DFT results

According to HSE12s, Ta substituting for Co in Co2B (I4/mcm) (1 in 16) (remark: doubtful: the cell isn't fully relaxed) has a mean density of states in a window of roughly ±0.4 eV centred on E_F of 0.188 states/eV per atom, an electron spin polarization in an energy window around E_F of -0.71 %, a net spin magnetization integrated over the cell of 29.34 μ_B and a largest on-site spin moment of 2.345 μ_B.
At the HSE level, Zn substituting for Al in FeAlSi (I4mm) (1 in 9) shows a mean density of states in a window of roughly ±0.4 eV centred on E_F of 0.104 states/eV per atom, an electron spin polarization in an energy window around E_F of 99.46 %, a net spin magnetization integrated over the cell of 8 μ_B and a largest on-site spin moment of 1.379 μ_B.
According to r2SCAN+D3(BJ)-ATM+SOC, As replacing P (As_P) (7-fold site) in scandium phosphide Sc₃P₂ (Pnma) (1 in 16) has a mean density of states in a window of roughly ±0.4 eV centred on E_F of 0.678 states/eV per atom.
According to SG4, Ba6NO3F2 (C2/m) has a mean density of states in a window of roughly ±0.4 eV centred on E_F of 0.198 states/eV per atom.
According to r2SCAN+SOC, Ti₅Ge₂Bi (Fmmm) has a mean density of states in a window of roughly ±0.4 eV centred on E_F of 0.967 states/eV per atom.
According to r2SCAN+rVV10, intermetallic Nb₂CoNi₃ (P6₃/mmc) has a mean density of states in a window of roughly ±0.4 eV centred on E_F of 1.225 states/eV per atom, an electron spin polarization in an energy window around E_F of 0.34 % and a largest on-site spin moment of 1.581 μ_B.
At the HSE level, La3Ag2NiGa3 (P-62m) shows a mean density of states in a window of roughly ±0.4 eV centred on E_F of 0.560 states/eV per atom.
At the r²SCAN level, Ti2HfIr2CoAl2 (P-4m2) shows a mean density of states in a window of roughly ±0.4 eV centred on E_F of 0.650 states/eV per atom.
According to BEEF-vdW, Ge replacing Al (Ge_Al) (next to 6 Al, 2 Cu, 2 Ti and 2 W) in intermetallic Ti₂WCuAl₈ (Amm2) (1 in 24) has a mean density of states in a window of roughly ±0.4 eV centred on E_F of 0.453 states/eV per atom.
According to optB88-vdW, intermetallic Ca₂Au₃Zn₆ (P31m) has a mean density of states in a window of roughly ±0.4 eV centred on E_F of 0.404 states/eV per atom.
According to AM05, SnSi15 (P3m1) has a mean density of states in a window of roughly ±0.4 eV centred on E_F of 0.074 states/eV per atom.
According to DFT-LDA, neutral N in an interstitial position (Nᵢ) in intermetallic Ag₆Cu (I4/mmm) (35-atom cell) has a mean density of states in a window of roughly ±0.4 eV centred on E_F of 0.278 states/eV per atom.
According to r²SCAN, Ir2Ni12CuAg (Cmmm) has a mean density of states in a window of roughly ±0.4 eV centred on E_F of 1.084 states/eV per atom, an electron spin polarization in an energy window around E_F of -61.13 %, a largest on-site spin moment of 0.783 μ_B and an IrNi₆Cu–IrNi₆Ag mixing energy (Fmmm endmembers as reference) of 4.717 meV per atom.
According to r²SCAN, Zn replacing Mn (Zn_Mn) in intermetallic Ta₂CrMn₃ (R3̄m) (16.7% Zn) (remark: doubtful) has a mean density of states in a window of roughly ±0.4 eV centred on E_F of 0.800 states/eV per atom and an electron spin polarization in an energy window around E_F of 13.78 %.
At the DFT-LDA level, a neutral Sn self-interstitial (Snᵢ) in scandium tin nitride Sc₂SnN (P6₃/mmc) (32-atom cell) shows a mean density of states in a window of roughly ±0.4 eV centred on E_F of 0.394 states/eV per atom.
According to HSE, Bi replacing Sn (Bi_Sn) in scandium tin oxide Sc₃SnO (C2/m) (1 in 6) has a mean density of states in a window of roughly ±0.4 eV centred on E_F of 0.477 states/eV per atom.
At the r2SCAN+D3(BJ) level, Sb replacing Te (Sb_Te) (site 4 of 4) in HfZr₃Se₄Te₄ (Cm) (12.5% Sb) shows a mean density of states in a window of roughly ±0.4 eV centred on E_F of 0.224 states/eV per atom.
According to HISS, neutral H in an interstitial position (Hᵢ) in intermetallic SrMg₂Rh₂ (I4/mmm) (25-atom cell) has a mean density of states in a window of roughly ±0.4 eV centred on E_F of 0.254 states/eV per atom.
According to HSE, intermetallic YZr₅In₆ (Immm) has a mean density of states in a window of roughly ±0.4 eV centred on E_F of 0.550 states/eV per atom.
At the HSE level, a neutral P-site vacancy (V_P) (site 3 of 3) in La₆P₅S (C2/m) (36-atom cell) shows a mean density of states in a window of roughly ±0.4 eV centred on E_F of 0.270 states/eV per atom.
At the GGA-PBEsol level, Cd replacing Mg (Cd_Mg) (next to 9 Mg and 3 Zr) in intermetallic Mg₃Zr₂ (R3̄m) (16.7% Cd) shows a mean density of states in a window of roughly ±0.4 eV centred on E_F of 0.766 states/eV per atom.
At the MS1 level, intermetallic YPtAg₂ (I4/mmm) shows a mean density of states in a window of roughly ±0.4 eV centred on E_F of 0.295 states/eV per atom.
At the r²SCAN level, Se replacing In (Se_In) in intermetallic InBi (P4/nmm) (1 in 16) (remark: doubtful: it relaxed to a cell whose proportions differ from the given one's by over 8%) shows a mean density of states in a window of roughly ±0.4 eV centred on E_F of 0.328 states/eV per atom.
According to optPBE-vdW, Ca replacing Y (Ca_Y) (13-fold site) in intermetallic MgY₂ (P4/mmm) (1 in 16) has a mean density of states in a window of roughly ±0.4 eV centred on E_F of 1.284 states/eV per atom.
According to r2SCAN+rVV10, a neutral Pd antisite on the As site (Pd_As) (site 2 of 3) in calcium manganese palladium arsenide Ca₂MnPd₃As₄ (P4̄m2) (30-atom cell) has a mean density of states in a window of roughly ±0.4 eV centred on E_F of 0.404 states/eV per atom, an electron spin polarization in an energy window around E_F of 10.19 %, a net spin magnetization integrated over the cell of 11.96 μ_B and a largest on-site spin moment of 4.074 μ_B.
At the optB86b-vdW level, a neutral W-site vacancy (V_W) (site 1 of 5) in intermetallic W₅MoIr₅Cu (Pm) (24-atom cell) shows a mean density of states in a window of roughly ±0.4 eV centred on E_F of 0.749 states/eV per atom.
At the r2SCAN+rVV10 level, a neutral S-site vacancy (V_S) (next to 3 Nb) in PtNb₂S₄Se₂ (C2/m) (27-atom cell) shows a mean density of states in a window of roughly ±0.4 eV centred on E_F of 0.259 states/eV per atom.
At the HSE03 level, Cl substituting for B (next to 2 B) in Mo3NiB3 (Cmcm) (1 in 18) shows a mean density of states in a window of roughly ±0.4 eV centred on E_F of 0.350 states/eV per atom.
According to TM, intermetallic BaPtSn₃ (I4mm) has a mean density of states in a window of roughly ±0.4 eV centred on E_F of 0.347 states/eV per atom.
At the r2SCAN+SOC level, Ag replacing Ta (Ag_Ta) in intermetallic TaPd₂ (Immm) (1 in 9) shows a mean density of states in a window of roughly ±0.4 eV centred on E_F of 0.547 states/eV per atom.
At the r²SCAN level, a neutral C-site vacancy (V_C) in SnGe₁₄C (P3m1) (64-atom cell) shows a mean density of states in a window of roughly ±0.4 eV centred on E_F of 0.107 states/eV per atom.
According to r²SCAN, Fe4RuSi7 (I4/mmm) (close pair) has a mean density of states in a window of roughly ±0.4 eV centred on E_F of 0.353 states/eV per atom and a pairwise interaction energy ΔE_int (positive = repulsive) of 0.307 eV.